Calculated properties

- AlH2(CH3O) at Al-terminated ZrAl3(110) (D0₂₃ phase): rev-vdW-DF2 zero-point energy change on adsorption 0.04 eV, net Bader charge on the adsorbate -1.03 e, work function change on adsorption (one adsorbate per 1.47 nm²) -0.07 eV, highest harmonic wavenumber of the adsorbate 3019 cm-1
- Al(CH3)I2 adsorbed on Al/Cu-terminated η2-CuAl(001) (axes b < c < a): rev-vdW-DF2 zero-point energy change on adsorption 0.01 eV, net Bader charge on the adsorbate -0.32 e, work function change on adsorption (one adsorbate per 1.23 nm²) 0.26 eV, highest harmonic wavenumber of the adsorbate 3017 cm-1
- single-atom F adsorbate on the Rh(100) facet: rev-vdW-DF2 zero-point energy change on adsorption 0.04 eV, net Bader charge on the adsorbate -0.61 e, work function change on adsorption (one adsorbate per 1.16 nm²) 0.18 eV, highest harmonic wavenumber of the adsorbate 357 cm-1